Formula  Symmetry  Case  Method  Nearest-neighbor Be-S distance (charge state 0) [Å]  off-center distance of the Be dopant, charge state 0 [Å]  Nearest-neighbor Be-S distance (charge state -1) [Å]  off-center distance of the Be dopant, charge state -1 [Å]  Nearest-neighbor Be-S distance (charge state -2) [Å]  off-center distance of the Be dopant, charge state -2 [Å]
molybdenite (MoS2)  P63/mmc  Be-on-Mo substitution (BeMo)  DD-RSH-CAM  2.02  0.80  2.02  0.81  2.03  0.74